Simulation summary

Boltzmann equation in PET-MAD, on a structure that the potential relaxed and DFT didn't, with Cu's mass set to 7 run on GaBe2CuSe4 (I-4, No. 82), temperature: 300, mass of: Cu, mass: 7.0 finished: wave-like tunneling fraction of κL at 300 K from the Boltzmann transport equation with a machine learning potential and one element's atomic mass altered = 0.25 %, four-phonon scattering fraction for heat-carrying phonons at 300 K (BTE, MLIP, one element's mass changed) = 7.7 %, phonon mean free path at 50% cumulative lattice thermal conductivity at 300 K (BTE, machine-learning potential, one element's mass changed) = 155.8 nm, κ_lat(300 K) along the a axis from the BTE with MLIP force constants and mass substitution on one element = 25.75 W/(m K), MLIP-based phonon thermal conductivity in the b direction at 300 K from Boltzmann transport theory with one element's mass artificially altered = 25.75 W/(m K), κ_lat,c (300 K, BTE, ML potential, mass substitution on one element) = 23.01 W/(m K)
Boltzmann equation in PET-MAD, on a structure that the potential relaxed and DFT didn't, with Te's mass set to 96 run on Lu3Li3Te2O12 (Ia-3d, No. 230), temperature: 300, mass of: Te, mass: 96.0 finished: wave-like tunneling fraction of κL at 300 K from the Boltzmann transport equation with a machine learning potential and one element's atomic mass altered = 13.53 %, four-phonon scattering fraction for heat-carrying phonons at 300 K (BTE, MLIP, one element's mass changed) = 2.5 %, phonon mean free path at 50% cumulative lattice thermal conductivity at 300 K (BTE, machine-learning potential, one element's mass changed) = 139.6 nm, κ_lat(300 K) along the a axis from the BTE with MLIP force constants and mass substitution on one element = 5.58 W/(m K), MLIP-based phonon thermal conductivity in the b direction at 300 K from Boltzmann transport theory with one element's mass artificially altered = 5.58 W/(m K), κ_lat,c (300 K, BTE, ML potential, mass substitution on one element) = 5.58 W/(m K)
Boltzmann equation in PET-MAD, on a structure that the potential relaxed and DFT didn't, with Ga's mass set to 50.9 run on YGaO3 (R-3), temperature: 300, mass of: Ga, mass: 50.9 finished: wave-like tunneling fraction of κL at 300 K from the Boltzmann transport equation with a machine learning potential and one element's atomic mass altered = 10.47 %, four-phonon scattering fraction for heat-carrying phonons at 300 K (BTE, MLIP, one element's mass changed) = 4.3 %, phonon mean free path at 50% cumulative lattice thermal conductivity at 300 K (BTE, machine-learning potential, one element's mass changed) = 34.4 nm, κ_lat(300 K) along the a axis from the BTE with MLIP force constants and mass substitution on one element = 5.82 W/(m K), MLIP-based phonon thermal conductivity in the b direction at 300 K from Boltzmann transport theory with one element's mass artificially altered = 5.82 W/(m K), κ_lat,c (300 K, BTE, ML potential, mass substitution on one element) = 5.62 W/(m K)
Boltzmann equation in PET-MAD, on a structure that the potential relaxed and DFT didn't, with Ca's mass set to 87.6 run on CaHfO3 (Pnma), temperature: 300, mass of: Ca, mass: 87.6 finished: wave-like tunneling fraction of κL at 300 K from the Boltzmann transport equation with a machine learning potential and one element's atomic mass altered = 10.54 %, four-phonon scattering fraction for heat-carrying phonons at 300 K (BTE, MLIP, one element's mass changed) = 9.5 %, phonon mean free path at 50% cumulative lattice thermal conductivity at 300 K (BTE, machine-learning potential, one element's mass changed) = 23.8 nm, κ_lat(300 K) along the a axis from the BTE with MLIP force constants and mass substitution on one element = 4.48 W/(m K), MLIP-based phonon thermal conductivity in the b direction at 300 K from Boltzmann transport theory with one element's mass artificially altered = 5.12 W/(m K), κ_lat,c (300 K, BTE, ML potential, mass substitution on one element) = 5.34 W/(m K)
Boltzmann equation in PET-MAD, on a structure that the potential relaxed and DFT didn't, with Be's mass set to 118.7 run on BeSnP2 (I-42d), temperature: 300, grain: 20, mass of: Be, mass: 118.7 finished: wave-like tunneling fraction of κL at 300 K from the Boltzmann transport equation with a machine learning potential and one element's atomic mass altered = 0.62 %, four-phonon scattering fraction for heat-carrying phonons at 300 K (BTE, MLIP, one element's mass changed) = 18.3 %, phonon mean free path at 50% cumulative lattice thermal conductivity at 300 K (BTE, machine-learning potential, one element's mass changed) = 184.3 nm, κ_lat(300 K) along the a axis from the BTE with MLIP force constants and mass substitution on one element = 45.88 W/(m K), MLIP-based phonon thermal conductivity in the b direction at 300 K from Boltzmann transport theory with one element's mass artificially altered = 45.88 W/(m K), κ_lat,c (300 K, BTE, ML potential, mass substitution on one element) = 46.05 W/(m K)
Boltzmann equation in PET-MAD, on a structure that the potential relaxed and DFT didn't, with Pt's mass set to 28 run on HfPtO4 (Cmmm, No. 65), temperature: 300, mass of: Pt, mass: 28.0 finished: wave-like tunneling fraction of κL at 300 K from the Boltzmann transport equation with a machine learning potential and one element's atomic mass altered = 0.41 %, four-phonon scattering fraction for heat-carrying phonons at 300 K (BTE, MLIP, one element's mass changed) = 4.7 %, phonon mean free path at 50% cumulative lattice thermal conductivity at 300 K (BTE, machine-learning potential, one element's mass changed) = 104.7 nm, κ_lat(300 K) along the a axis from the BTE with MLIP force constants and mass substitution on one element = 33.48 W/(m K), MLIP-based phonon thermal conductivity in the b direction at 300 K from Boltzmann transport theory with one element's mass artificially altered = 22.33 W/(m K), κ_lat,c (300 K, BTE, ML potential, mass substitution on one element) = 59.99 W/(m K)